crystal, system, functional, distance from the Ta solute to the nearest Rh atom [angstrom], QTAIM charge of the Ta solute [e], tantalum solute atomic volume from Voronoi analysis [Å^3]
Ta at the Σ11 (113)[1-10] symmetric tilt grain boundary of fcc Rh, "most favorable segregation site, 1 solute per 0.84 nm²", r²SCAN, 2.50, 1.61, 14.2